Compound  Space group  System  Functional  Ionization potential [eV]  experiment
h-MgO  P63/mmc  (10-10) surface, 18.3 Å film  rSCAN  5.58  MgO (Fm-3m): ionisation energy = 6.7 eV (MIES)